DFT results

Si5C2Ge3 in I-4m2, (100) surface, 5.4 Å film | PBEsol | specific surface energy 1.25 J/m2
tetragonal hafnium dihydride(1 0 0) slab, 8.7 Å thick | PBE+SOC | specific surface energy 1.87 J/m2
monoclinic MgAl5(0 1 0) slab in C2/m, #12, 5.8 Å thick | r2SCAN | specific surface energy 0.90 J/m2
δ-tungsten mononitride(11-20) slab in P-6m2, #187, 7.1 Å thick | PBEsol | specific surface energy 2.16 J/m2
orthorhombic Ag2CuSn(1 0 0) slab in Pmn2_1, #31, 4.6 Å thick | PET-MAD-S 1.6 (machine-learned potential) | specific surface energy 0.76 J/m2
hcp elemental silver(0001) slab in P6_3/mmc, #194, 14.4 Å thick | PW91 | specific surface energy 0.86 J/m2; vs experiment: Ag (Fm-3m): mean surface energy = 1.14 J/m² (crystal-vapour)
trigonal ordered Ga0.5Al0.5N(11-20) slab in P3m1, #156, 7.9 Å thick | LDA (remark: doubtful: it includes the strain energy of another functional's geometry) | specific surface energy 2.21 J/m2
defect stannite zinc thiogallate(1 0 1) slab, 14.0 Å thick | MACE-MPA-0 (machine-learned potential) | specific surface energy 0.45 J/m2
tetragonal ruthenium(IV) oxide(0 0 1) slab in P4_2/mnm, #136, 4.6 Å thick | MACE-MPA-0 (machine-learned potential) | specific surface energy 1.74 J/m2
tetragonal WSi2 in I4/mmm, (001) surface, 7.9 Å film | PBE | specific surface energy 2.42 J/m2
orthorhombic HfMoSi(1 0 0) slab in Pnma, #62, 10.4 Å thick | PBE | specific surface energy 2.90 J/m2
D022 VNi3(1 0 0) slab, 3.5 Å thick | MEAM (force field) | specific surface energy 2.01 J/m2
hexagonal Zr3C2N(10-10) slab in P6_322, #182, 4.9 Å thick | PBEsol | specific surface energy 2.97 J/m2
α-Ga2O3 in R-3c, (0001) surface, 6.7 Å film | PBEsol | specific surface energy 1.02 J/m2
orthorhombic Nb3CN2(0 0 1) slab in Immm, #71, 14.1 Å thick | PBEsol | specific surface energy 2.13 J/m2
trigonal HfNb2(11-20) slab in P-3m1, #164, 9.4 Å thick | PBEsol | specific surface energy 2.04 J/m2
tetragonal niobium phosphide(1 1 0) slab in I4_1md, #109, 3.5 Å thick | r2SCAN (remark: doubtful: it includes the strain energy of another functional's geometry) | specific surface energy 2.14 J/m2
TiGeSb in P4/nmm, (100) surface, 9.2 Å film | LDA (remark: doubtful: it includes the strain energy of another functional's geometry) | specific surface energy 1.61 J/m2
Pt in Fm-3m, (111) surface, 4.6 Å film | PBE | specific surface energy 1.53 J/m2; vs experiment: Pt (Fm-3m): mean surface energy = 2.28 J/m² (at the melting point)
B2 ruthenium aluminide(1 1 0) slab in Pm-3m, #221, 12.7 Å thick | PBE | specific surface energy 2.27 J/m2
clinosafflorite (cobalt diarsenide), (0 1 0)-oriented surface, 5.8 Å thick | PET-OMat-S (machine-learned potential) | specific surface energy 1.05 J/m2
monoclinic W2Mo5(0 0 1) slab in C2/m, #12, 5.2 Å thick | EAM (force field) | specific surface energy 2.84 J/m2
orthorhombic Fe3Co(0 1 0) slab in Cmmm, #65, 6.0 Å thick | PET-OMat-S (machine-learned potential) | specific surface energy 2.44 J/m2
anti-CdI2-type Ti2O in P-3m1, (10-10) surface, 5.2 Å film | LDA (remark: doubtful: it includes the strain energy of another functional's geometry) | specific surface energy 2.86 J/m2
rhombohedral ordered CdS0.5Se0.5(11-20) slab in R-3m, #166, 4.0 Å thick | optB86b-vdW (remark: doubtful: it includes the strain energy of another functional's geometry) | specific surface energy 0.56 J/m2
monoclinic GeSi2N4(0 1 0) slab in P2_1/m, #11, 5.9 Å thick | PET-OMAD-S (machine-learned potential) | specific surface energy 2.47 J/m2
monoclinic IrCoGeSi(0 0 1) slab in P2_1, #4, 9.6 Å thick | LDA (remark: doubtful: it includes the strain energy of another functional's geometry) | specific surface energy 1.97 J/m2
rock-salt tin carbide(0 0 1) slab, 9.5 Å thick | PET-OMat-S (machine-learned potential) | specific surface energy 0.68 J/m2
L10 PdZn(1 0 1) slab in P4/mmm, #123, 13.3 Å thick | PBE | specific surface energy 1.15 J/m2
trigonal GaAlNP(11-20) slab in P3m1, #156, 7.0 Å thick | LDA (remark: doubtful: it includes the strain energy of another functional's geometry) | specific surface energy 0.66 J/m2
orthorhombic IrSn4(1 1 0) slab in Ccce, #68, 8.4 Å thick | PET-OMat-S (machine-learned potential) | specific surface energy 0.67 J/m2
TlBiCl4 in Cmmm, (010) surface, 15.2 Å film | PET-MAD-S 1.6 (machine-learned potential) | specific surface energy 0.04 J/m2